V3WC4 (Fmm2) by DFT (r2SCAN) → density ρ 8.326 g/cm^3, ⟨d_NN⟩ 2.116 Å, length of lattice vector a 5.405 Å, lattice constant b 5.728 Å, unit-cell edge length c 9.913 Å, average distance between V and its 6 nearest neighbours 2.134 Å
S4O15I2 (P1), Se substituting for I (site 1 of 2), 25% Se by optB88-vdW → total spin moment per cell 1 μ_B
tetradymite Bi2Te2S, Si(S), 14.3% Si-doped by r2SCAN+D3(BJ) → length of lattice vector a 4.249 Å, unit-cell edge length c 30.26 Å, average distance from the dopant site to its 6 nearest neighbors 2.940 Å, atomic volume change ΔΩ/Ω_0 -0.881 %
BaIrIn2 (R3m), (11-20) surface, film thickness 4.7 Å by HSEsol → DOS near E_F (about ±0.2 eV) 0.670 states/eV per atom
Ga2BP3 (Cm), (010) surface, film thickness 5.4 Å by hybrid DFT (HSE06) → calculated band gap 0.00 eV
Pt2PdB (Cmcm), (100) surface, 8.4 Å film by hybrid DFT (HSE06) (remark: doubtful: the cell, or its vacuum, may be too small for this result) → work function φ 5.16 eV
Ba2OHI (C2/m), (100) surface, 12.2 Å film by r2SCAN+D3(BJ)-ATM → EA 1.16 eV
YZr5Zn6 (Immm), (001) surface, film thickness 14.1 Å by WC (remark: doubtful: it includes the strain energy of another functional's geometry) → surface formation energy 2.04 J/m2
Ag2H2F5 (Immm), (010) surface, film thickness 7.2 Å by HSE03 → calculated band gap 0.00 eV
Pb7S3Se4 (C2/m), neutral Se(S) (site 2 of 2), supercell size: 42 atoms by hybrid DFT (HSE06) → average outward displacement of the defect's nearest neighbors 0.058 Å, largest atomic shift in the host crystal 0.059 Å
NbIr3 (Pm-3m), Sb substituting for Ir, 1 in 24 by rev-vdW-DF2 → DOS near E_F (about ±0.4 eV) 0.425 states/eV per atom
Zr6C3O2 (C2/m), (110) surface, film thickness 14.1 Å by DFT (PBEsol) → surface formation energy 2.68 J/m2